r²SCAN + harmonic transition-state theory run on TiSi2 (Fddd), O migration by the interstitial mechanism, with a the shortest axis and c the longest, in the slowest direction, along [010] (remark: not checked against measurements; reaching this path from the most stable site may cost more) finished: log10 diffusivity (m²/s, T = 100 °C) = -14.2, log10 diffusivity (m²/s, T = 400 °C) = -10.9, log10 diffusivity (m²/s, T = 800 °C) = -9.4, Arrhenius activation energy Ea of diffusion at 400 °C = 0.55 eV, base-10 logarithm of the Arrhenius prefactor for diffusion in m²/s at 400 °C = -6.9
HSE06 on r²SCAN geometries run on am-In₂O₃, O atom (of a hydroxyl; neighbours In at 2.18 Å (which has 5 O), In at 2.19 Å (5 O), In at 2.29 Å (7 O); H at 1.001 Å; 1.0 Å from the defect) at interstitial H (charge +1; as a hydroxyl; nearest metals In at 2.5 Å, In at 2.5 Å, In at 2.7 Å, In at 2.8 Å and In at 2.9 Å) (remark: such values missed their lab check; a learned potential made the glass) finished: electric quadrupole coupling constant C_Q of the O-17 nucleus = -4.76 MHz, asymmetry parameter of the nuclear quadrupole interaction = 0.10
r²SCAN+rVV10 + SOC run on O on S's site beside a vacancy of S in the same plane in free-standing monolayer 2H-MoS2 (remark: such values missed their lab check) finished: (+1/0) charge transition level above the VBM = -0.23 eV, (+1/0) charge transition level below the CBM = 1.96 eV, vacuum-referenced (+1/0) charge transition level = -6.35 eV, (0/-1) charge transition level above the VBM = 1.53 eV, (0/-1) charge transition level below the CBM = 0.20 eV, vacuum-referenced (0/-1) charge transition level = -4.60 eV
r²SCAN+rVV10 run on bare W(110), reaction [CH3O3S]* + HfCl4 → Cl* + [CH3O3S]HfCl3* at a full inhibitor layer of methanesulfonic acid (bound by MeSO3H → CH3SO3* + ½ H2; 6.1 per nm²), less one molecule per cell,, 1.48 nm² cell (remark: an unconfirmed saddle) finished: transition-state Hf–O distance (reacting atoms) = 3.74 Å, transition-state Hf–Cl distance (reacting atoms) = 3.14 Å, transition-state Cl–W distance (reacting atoms) = 2.94 Å
rev-vdW-DF2 run on transfer of SiCl from adsorbed cyclo[C(CH₂CH₃)(SiCl)CHCHCHCH] to the Si-terminated (111) face of CoSi₂ to leave an adsorbed EtCp ligand (remark: not checked against measurements) finished: energy change of the surface reaction, each species adsorbed on its own = -0.22 eV
r²SCAN+rVV10 run on amorphous HfO₂ bearing 6.7 OH groups per square nanometer, O atom (in CH2O; bonded to C, and to 2 Hf of the surface) of reacted HCHO (turned into CH3O2 (with OH from the slab, on Hf)), adsorbate coverage of 0.84 per nm² (remark: one small patch, and a learned potential made the glass; other products may be lower) finished: interatomic distance between bonded O and C atoms = 1.42 Å, closest O–Hf contact distance to the surface = 2.19 Å, length of the longest bond from oxygen to surface hafnium = 2.22 Å, z − z(top heavy atom of the adsorbate-free surface) = -1.8 Å
r²SCAN+rVV10 run on adsorbate-free AlN(10-10), reaction AlCl3(g) → AlCl2* + Cl* (dissociative adsorption; AlCl2 goes to the N atom and Cl to the Al atom) at two bonded surface atoms (bare Al and bare N), slab model with a 1.23 nm² lateral cell finished: transition-state Bader charge of the reacting N atom = -2.49 e, transition-state Bader charge of the reacting Cl atom = -0.84 e
LAK on r²SCAN geometries run on amorphous In-Ga-Zn-O (In:Ga:Zn = 1:3:2), Ga atom (with a share of the trapped electrons; neighbours O at 1.84, 1.96 and 2.03 Å; nearest metal Zn at 2.53 Å; 1.61 Å from the defect) at an O vacancy (charge 0; the missing O was bonded to 1 In, 1 Ga and 1 Zn; nearest metals Zn at 1.5 Å, Ga at 1.6 Å, In at 2.5 Å, Ga at 3.1 Å and Ga at 3.1 Å) (remark: such values missed their lab check; a learned potential made the glass) finished: NQCC C_Q for Ga-71 = -26.3 MHz, asymmetry parameter of the nuclear quadrupole interaction = 0.81
PBEsol run on B2 NiAl (Pm-3m), P on Ni's site (remark: not checked against measurements) finished: ΔEf at a hydrostatic volume change ΔV/V0 = -1.5% = 82 meV, ΔEf at a hydrostatic volume change ΔV/V0 = +1.5% = -81 meV, change in defect formation energy at -2% biaxial strain in the (001) plane = 58 meV, change in defect formation energy at +2% biaxial strain in the (001) plane = -99 meV, formation energy change ΔE_form (uniaxial stress ∥ [100], -1% strain) = 9 meV, formation energy change ΔE_form (uniaxial stress ∥ [100], +1% strain) = -12 meV
rev-vdW-DF2//r²SCAN+rVV10 run on chlorinated rutile TiO2(110), with 2.6 terminal Cl and 2.6 bridging Cl per nm², etch step *TiCl2 + *O + HF(g) + H2O(g) → *TiCl2-F + *O-H + H2O(g) (HF splitting its H-F bond over TiCl2 and O, with H2O as the proton's relay), at a site where one Ti atom starts bonded to O at 1.83, O at 1.84, O at 1.96, O at 2.01, Cl at 2.47, Cl at 2.50 Å, 1.15 nm² cell (remark: not checked against measurements; a barrierless path may exist; a higher saddle may lie on the way; includes the strain of a crowded layer; other bonds change too; sensitive to the slab's thickness; the barrier may be largely the molecule's release from another site; the product isn't quite the equation's; the saddle covers only a later part of the step; the saddle covers only part of the step) finished: ETS − E_products(ads) = 0.19 eV
ωB97X-D3(BJ) run on gaseous InMe3(OMe2)⁻, doublet, in loosely held pieces, anion of: (dimethyl ether)trimethylindium (remark: the ion is at best metastable) finished: vibrational zero-point energy = 5.038 eV
harmonic transition-state theory on RPBE//rev-vdW-DF2 run on dissociation of adsorbed SiH₂Cl₂ into adsorbed SiHCl₂ and H on the Ni/Si-terminated NiSi(111) surface (remark: the reactant is unbound in this method, so this means little) finished: lg(k_fwd/s⁻¹) at 200 °C = 8.8, lg(k_fwd/s⁻¹) at 300 °C = 9.2, lg(k_fwd/s⁻¹) at 400 °C = 9.6
transition-state theory on r²SCAN+rVV10 run on H-free a-SiO_xC_y with 9 at.% C (cell composition Si₄₂C₁₀O₆₄), reaction Si-C + H2 → Si-H + H-C of one molecule with one Si-C bond, attack at Si with 3 O and 1 C nearest neighbors, breaking a typical 1.89 Å bond to C, which has 4 Si neighbors and bond angles of 107°, 114° and 117° with that bond (remark: not checked against measurements; the glass is a bond-switching model; other bonds change too; no tunnelling or back reaction) finished: pre-exponential factor including the ZPE term at 25 °C (log10 of the value in s⁻¹) = 8.9, log10 of the rate constant in s⁻¹ from the pre-reaction complex at 400 °C = -15.3, log₁₀ of the pseudo-first-order rate constant per bond in s⁻¹, in equilibrium with gas at 1 bar and 400 °C = -17.4, pre-exponential factor including the ZPE term at 400 °C (log10 of the value in s⁻¹) = 9.0, log10 of the rate constant in s⁻¹ from the pre-reaction complex at 900 °C = -5.1, log₁₀ of the pseudo-first-order rate constant per bond in s⁻¹, in equilibrium with gas at 1 bar and 900 °C = -7.3
r2SCAN run on amorphous In-Ga-Zn-O (In:Ga:Zn = 4:2:3), O atom (bonded to 3 In and 1 Zn at 2.06 to 2.29 Å), quenched structure 5, no defects (remark: such values missed their lab check; a learned potential made the glass; the sign means little, as η is near 1) finished: electric quadrupole coupling constant C_Q of the O-17 nucleus = -2.39 MHz, asymmetry parameter of the nuclear quadrupole interaction = 0.91
r2SCAN run on amorphous InGaZnO4, O atom (bonded to 2 In and 2 Zn; 3.15 Å from the defect) at an O vacancy (charge +2; the missing O was bonded to 3 In and 1 Zn; nearest metals In at 2.2 Å, In at 2.4 Å, Zn at 2.5 Å, In at 2.5 Å and Zn at 3.1 Å) (remark: such values missed their lab check; a learned potential made the glass; the sign means little, as η is near 1) finished: electric quadrupole coupling constant C_Q of the O-17 nucleus = 3.71 MHz, asymmetry parameter of the nuclear quadrupole interaction = 0.95
ωB97M-V/SMD//B3LYP-D4 run on Si–O bond cleavage in SiH₃–OSiH₃ (HSQ cluster model) by OH⁻ in aqueous solution, 3 extra explicit H2O, [etchant] = 1 M, associative pathway (remark: this method missed its lab check; the change with temperature is unreliable; rough, as its top isn't a saddle) finished: largest free energy barrier at 80 °C measured from the reactants or any preceding minimum = 46.0 kJ mol⁻¹, log10 of the per-bond transition state theory rate in s⁻¹ at 80 °C in 1 M etchant = 6.1
r²SCAN+rVV10 run on Cu₂O(100) with 5.6×10¹⁴ cm⁻² bridging OH (copper native oxide model), reaction O-H* + MoCp2H2 → O-MoH(C5H5)2* + H2 (MoCp2H2 = bis(cyclopentadienyl)dihydridomolybdenum), 1.43 nm² of surface per supercell (remark: an unconfirmed saddle) finished: transition-state Bader charge of the reacting O atom = -1.08 e, transition-state Bader charge of the reacting Mo atom = 1.40 e
PBE0-D3(BJ) run on gas-phase reaction AlH2(N(CH3)2) → AlH3 + CH3NCH2 finished: absolute value of the TS imaginary frequency = 490 1/cm, length of the breaking C-H bond in the transition state = 1.873 Å, length of the breaking Al-N bond in the transition state = 2.001 Å, r(Al···H) of the newly forming bond in the transition structure = 1.692 Å
r2SCAN run on amorphous ternary oxide containing indium and zinc in a mole ratio of 1 to 1, O atom (bonded to 2 In and 2 Zn; 3.37 Å from the defect) at an O vacancy holding one H (charge +1; as H on metal; the missing O was bonded to 1 In and 3 Zn; nearest metals Zn at 1.9 Å, Zn at 2.0 Å, Zn at 2.1 Å, Zn at 2.7 Å and In at 3.0 Å) (remark: such values missed their lab check; a learned potential made the glass; includes a lasting rearrangement of the glass; the sign means little, as η is near 1) finished: electric quadrupole coupling constant C_Q of the O-17 nucleus = -0.93 MHz, asymmetry parameter of the nuclear quadrupole interaction = 0.98
HSE06 run on wurtzite ZnO:Sc with 4.17% cation-site substitution and 2.08% of cation sites vacant for charge compensation, unstressed, disorder represented by a single Zn₄₅Sc₂O₄₈ quasirandom cell (remark: not checked against measurements; functionals disagree widely) finished: electromechanical coupling coefficient k_t² = 14.1 %
transition-state theory on r²SCAN+rVV10 run on methyl-functionalized amorphous SiO₂ (model of SiOCH) with 2.8 Si-CH₃/nm² and 1.4 OH/nm², reaction O-H* + MoO2Cl2 → O-MoO2Cl* + HCl at a full inhibitor layer of acetylacetone (enol) (bound by Hacac + OH* → C5H7O2* + H2O; 0.7 per nm²), 1.45 nm² slab cell, gas phase at 10 Pa (remark: not checked against measurements; one patch of a glass that a learned potential made; the slab may have a lower form; with estimated vibrations) finished: log10(net TOF / s⁻¹) at 250 °C, without competing reactions = -13.9, log10(net TOF / s⁻¹) at 400 °C, without competing reactions = -10.9, log10(net TOF / s⁻¹) at 550 °C, without competing reactions = -8.9
a mean-field microkinetic model on RPBE//rev-vdW-DF2 (worse than guessing on published processes) run on three-step thermal ALD of Mo on the Mo(110) surface with sequential MoCl₅, CH₃CH₂I and H₂ exposures, doses: 10 Pa for 2 s then 100 Pa for 10 s then 100 Pa for 10 s, with 5 s purges (remark: this model missed its lab check; no growth of Mo, with solid MoCl2 favoured; that may be false, as this functional puts deposition too far uphill) finished: net Mo growth per cycle at 100 °C = 0.00 atoms/nm², net Mo growth per cycle at 200 °C = 0.00 atoms/nm²
r²SCAN+rVV10 run on rock salt Al0.67Sc0.33N with La on 16.7% of the cation sites, stress-free, one quasi-random Al24Sc16La8N48 cell finished: average Bader charge of Al = 2.48 e, average Bader charge of Sc = 1.89 e, average Bader charge of La = 1.79 e, average Bader charge of N = -2.17 e
rev-vdW-DF2 run on the reaction CH2C(CH)CH2* → CH2C(C)CH2* + H* on Ru(0001) (remark: this method missed its lab check) finished: ETS − EIS, with the adsorbed reactant as initial state = 0.27 eV
ωB97X-D3(BJ) run on gaseous Zn(GeH3)Cl, name: chloro(germyl)zinc finished: Hirshfeld charge of the zinc atom = 0.42 e, Hirshfeld charge on the germyl ligand = -0.10 e, Hirshfeld charge of the chlorine atom = -0.32 e
PBEsol on HSE06 geometries run on HfO₂/GaN(0001), model's only Hf atom bonded to four O and one N in the amorphous HfO2 in a stack (remark: atoms' shifts narrowly missed their lab check; one small model of the interface; the frozen core made Hf's shifts 21% too large in test molecules) finished: hafnium 4f core-level binding-energy shift (initial state) from the average over the amorphous HfO₂ interior = 0.53 eV
ωB97X-D3(BJ) run on gaseous OsO2F2, name: difluorodioxoosmium finished: vibrational zero-point energy = 0.296 eV, min. harmonic vib. freq. = 119 1/cm, harmonic wavenumber of the highest-frequency mode = 1116 1/cm
rev-vdW-DF2 run on Al5 cluster adsorbed on clean GaAs(110), unreacted with the surface (remark: the same calculation in r2SCAN+rVV10 missed its lab check; the program warned about an electronic state; the flat form isn't level) finished: energy of the heaped or upright form less the flat-lying form = 0.68 eV
RPBE run on Ni5Al3 (Cmmm), Ni-Al divacancy, with the a axis shorter than b (remark: the same calculation in r2SCAN missed its lab check on diffusion in compounds; a lower path may exist) finished: migration energy along the c axis = 1.01 eV, c-axis diffusion activation energy Q, E_f + Em, stoichiometric composition at 300 °C = 3.28 eV, migration energy along c, referenced to the lowest-energy metastable state on the migration path = 0.90 eV
ωB97M-V/C-PCM//B3LYP-D4 run on HF₂⁻-mediated Si–N bond scission in the SiBN model cluster Si(OH)₃-NHBH₂ in water, 3 extra explicit H2O, [etchant] = 1 M, associative pathway (remark: this method missed its lab check; in ωB97M-V/SMD it lies below a neighboring minimum, so is no barrier from that side) finished: ΔG‡(TS2, H transfer) measured from the separated reactants at 25 °C = 70.0 kJ mol⁻¹
PBEsol run on cubic diamond (C), substitutional chlorine impurity, q = +2, 1 unpaired spin (remark: from a small supercell, whose images affect the defect strongly; the force constants are rough) finished: Cl self-force constant along the softest principal axis = 29.4 eV/Å², on-site force constant of Cl along the intermediate principal axis = 31.1 eV/Å², Cl self-force constant along the stiffest principal axis = 31.1 eV/Å²
transition-state theory on RPBE with PBEsol's prefactor run on a single Ag adatom on Ti(0001) (remark: the same calculation in r2SCAN+rVV10 missed its lab check on barriers; only a scale, as the barrier is under 3 kT) finished: single-path hopping rate in the most favourable direction at 25 °C = 4.6e+11 s⁻¹, single-path hopping rate in the most favourable direction at 100 °C = 5.9e+11 s⁻¹, single-path hopping rate in the most favourable direction at 250 °C = 7.9e+11 s⁻¹, single-path hopping rate in the most favourable direction at 400 °C = 9.3e+11 s⁻¹